{"compound": "(010) Sc7Co2Se2 surface", "space_group": "Imm2", "system": "20.7 Å film", "method": "r²SCAN", "average nearest-neighbor distance ⟨dNN⟩ [angstrom]": 2.594, "z_max − z_min of the slab's atomic positions [angstrom]": 19.36, "separation of the closest pair of atoms [angstrom]": 2.407}
{"compound": "CaZn4Si3", "space_group": "P4/mmm", "system": "neutral Si_i, 32-atom cell", "method": "r²SCAN", "max. displacement of host atoms [angstrom]": 0.332}
{"compound": "SrAu4CuGa2", "space_group": "R-3m", "method": "PBEsol", "mean density of states in a window of roughly ±0.4 eV centred on EF [states/eV per atom]": 0.345}
{"compound": "Ta4Al3", "space_group": "P6/mmm", "system": "neutral Ta_Al, 28-atom cell", "method": "HSE06", "mean density of states in a window of roughly ±0.4 eV centred on EF [states/eV per atom]": 0.526}
{"compound": "Mg5ZnGa4", "space_group": "P4/mmm", "system": "neutral Ga vacancy (site 2 of 2), 40-atom cell, from the pure elements", "method": "PBEsol", "E_f [eV]": 0.38}
{"compound": "(101) AgSn4 surface", "space_group": "P4/nbm", "system": "8.8 Å film", "method": "r²SCAN", "workfunction [eV]": 4.18}
{"compound": "Cu3AsSe4", "space_group": "I-42m", "system": "Te_Se, 1 in 16", "method": "PBEsol", "substitution energy E_sub [eV]": 0.35}
{"compound": "La2Se3S", "space_group": "Imm2", "method": "r²SCAN", "remark": "doubtful", "directional harmonic mean hole mass ⟨1/mh*⟩⁻¹ [m_e]": 0.557}
{"compound": "Co7Cu", "space_group": "Fm-3m", "system": "Au_Cu, 1 in 4", "method": "PBEsol", "substitution energy E_sub [eV]": 0.47}
{"compound": "Ga8P6AsSb", "space_group": "Amm2", "method": "r²SCAN", "E_form [eV atom⁻¹]": -0.44}
{"compound": "Y3C", "space_group": "Immm", "system": "(010) surface, 9.9 Å film", "method": "r2SCAN+SOC", "workfunction [eV]": 2.66}
{"compound": "barium indate", "space_group": "P4/mmm", "system": "Cd_In, 1 in 8", "method": "PBEsol", "remark": "doubtful: the moment doesn't fit the electron count, so bands are partly filled on this k-mesh", "net magnetic moment of the simulation cell (spin only) [μB]": 0.539, "maximum atom-resolved spin moment [μB]": 0.062}
{"compound": "Ta2VC2Si", "space_group": "I4mm", "system": "neutral Si_Ta (5-fold site), 30-atom cell", "method": "PBEsol", "mean density of states in a window of roughly ±0.4 eV centred on EF [states/eV per atom]": 0.406}
{"compound": "InGaTe2", "space_group": "P-3m1", "system": "sheet, 3 layers", "method": "r2SCAN+D3(BJ)", "computed lowest direct bandgap [eV]": 1.114}
{"compound": "Mg3HgS4", "space_group": "P-43m", "system": "Na_Mg, 1 in 12", "method": "r²SCAN", "cell parameter a [angstrom]": 5.751, "mean distance between the dopant and its 4 nearest neighbours [angstrom]": 2.665, "relative change in mean atomic volume [%]": 1.413}
{"compound": "YNiAu", "space_group": "P21/c", "method": "rMS-RPBEl", "mean density of states in a window of roughly ±0.4 eV centred on EF [states/eV per atom]": 0.660}
{"compound": "Ba3In2O5Cl2", "space_group": "I4/mmm", "system": "S substituting for Cl, 1 in 4", "method": "r2SCAN+D3(BJ)-ATM", "remark": "doubtful: the moment doesn't fit the electron count, so bands are partly filled on this k-mesh", "computed max. energy gap near EF [eV]": 2.363, "computed electronic gap between occupied and empty levels [eV]": 0.000}
{"compound": "(110) Rh2NiAl surface", "space_group": "Fm-3m", "system": "6.2 Å film", "method": "HISS", "total magnetic moment per atom [μB/atom]": 0.52}
{"compound": "Fe3AlInSi3", "space_group": "P-1", "method": "PBEsol", "remark": "doubtful: the gap is so narrow that the bands may be crossed or inverted", "computed band gap [eV]": 0.12}
{"compound": "(11-20) BaPd2Ge surface", "space_group": "R-3m", "system": "6.5 Å film", "method": "PBEsol", "workfunction [eV]": 3.24}
{"compound": "BaPt", "space_group": "P63/mmc", "method": "SG4", "E_form [eV atom⁻¹]": -0.65}
{"compound": "Mg4ZrNb3N8", "space_group": "R-3m", "system": "Pb_Nb, 1 in 6", "method": "PBEsol", "mean density of states in a window of roughly ±0.4 eV centred on EF [states/eV per atom]": 0.280}
{"compound": "(110) cesium hexafluorotitanate surface", "space_group": "Fm-3m", "system": "9.5 Å film", "method": "r²SCAN", "EA [eV]": 3.37}
{"compound": "Ga4SeS3Te2", "space_group": "Cm", "method": "HSE06", "alloy formation enthalpy from the I41md parent compounds Ga2Se2Te and Ga2S2Te [meV atom⁻¹]": 0.732}
{"compound": "RhPdAs", "space_group": "P-62m", "method": "r2SCAN+D3(BJ)", "computed band gap [eV]": 0.00}
{"compound": "ZrTi2TaN4", "space_group": "P2/m", "system": "Bi_Ta, 1 in 4", "method": "r²SCAN", "substitution energy E_sub [eV]": 6.58}
{"compound": "Zr3FeSi3", "space_group": "C2/m", "system": "Co_Fe, 1 in 6", "method": "TM", "mean density of states in a window of roughly ±0.4 eV centred on EF [states/eV per atom]": 0.528}
{"compound": "Au5Cu3", "space_group": "P4/mmm", "method": "r2SCAN+SOC", "mean density of states in a window of roughly ±0.2 eV centred on EF [states/eV per atom]": 0.300}
{"compound": "Y2PdAg", "space_group": "P4/mmm", "method": "r²SCAN", "cell parameter a [angstrom]": 3.547, "c lattice constant [angstrom]": 7.191}
{"compound": "RuCo2Al3", "space_group": "P4/mmm", "method": "PBEsol", "computed band gap [eV]": 0.00}
{"compound": "(100) K3F2Br surface", "space_group": "Immm", "system": "6.4 Å film", "method": "HSEsol", "VBM depth below vacuum [eV]": 5.41}
{"compound": "Sc2In3GaN6", "space_group": "Cm", "system": "As_N (site 6 of 6), 1 in 24", "method": "LDA", "remark": "doubtful: it includes the strain energy of another functional's geometry", "substitution energy E_sub [eV]": 4.71}